DFT results

Within PET-OMAD-S (machine-learned potential), ordered In0.2Ga0.8As0.6Sb0.4 (Cm, no. 8) is found to have a VRH shear modulus G of 29.09 GPa and a Hill-averaged Young's modulus of 74.00 GPa.